DFT results

CdHgSSe (#156) by PET-OMAD-S (machine-learned potential) => enthalpy of formation -0.4 eV/atom
Ti2AlN (P63/mmc), As substituting for Al, 1 in 8 by HSE06 => N(E) within ~0.4 eV of E$_{F}$ 0.324 states/eV per atom
LiAlSiGeO$_{6}$ (#3) by SevenNet-0 (machine-learned potential) => volume 14 Å³/atom
Li$_{2}$PdTeO$_{6}$ (#146), As-for-Te substitution, 1 out of 4 by PBEsol => total magnetization of the cell 1 Bohr magnetons, maximum spin magnetic moment on a single atom 0.081 Bohr magnetons
SrCuMnSe$_{3}$ (#63), (110) face, film thickness 3.7 Å by PBEsol => conduction band minimum below the vacuum level 4.4 eV
ScPdNiGa (#216), Hf-for-Sc substitution, 1 out of 8 by HSE06 => ΔE$_{sub}$ 0.4 eV
double perovskite Ba2MoNiO6 (Fm-3m), neutral Mo-on-Ni antisite, 40-atom cell, from the pure elements by r²SCAN+rVV10 (remark: not the ground state) => ΔE$_{f}$ -1.1 eV
Ca4RhAu3 (R-3m), neutral Rh-on-Au antisite (14-fold site), 32-atom cell, from the pure elements by r²SCAN+SOC (remark: doubtful) => ΔE$_{f}$ 0.9 eV
WMoS2Se2 (Pmm2), neutral Mo-on-Se antisite (next to 2 Mo and 1 W), 24-atom cell by r²SCAN+rVV10 => total magnetization of the cell 2 Bohr magnetons, maximum spin magnetic moment on a single atom 1.794 Bohr magnetons
YFe$_{2}$GeP (#107), neutral vacancy on the Y sublattice, supercell size: 25 atoms, reference: pure elements by SCAN+rVV10 (remark: doubtful: it includes the strain energy of another functional's geometry) => ΔE$_{f}$ 4.9 eV
Ti7GaN2 (Fm-3m), O substituting for N, 1 in 8 by PBEsol => ΔE$_{sub}$ -1.7 eV
HgZn$_{2}$Se$_{3}$ (#9), (010) face, film thickness 18.5 Å by r2SCAN => ionization energy 5.8 eV
tetrapalladium sulfide (#114) by rev-vdW-DF2 => N(E) within ~0.4 eV of E$_{F}$ 0.634 states/eV per atom
Co$_{2}$Pd$_{3}$Ni$_{4}$ (#12), (110) face, film thickness 10.2 Å by HSE06 => magnetization M 1.0 μB/atom
La$_{2}$RhAs$_{2}$ (#194), (10-10) face, film thickness 11.0 Å by HSE12 => calculated E$_{gap}$ 0.0 eV
Pd$_{8}$SbP$_{2}$ (#12) by PET-OMAD-S (machine-learned potential) => volume 15 Å³/atom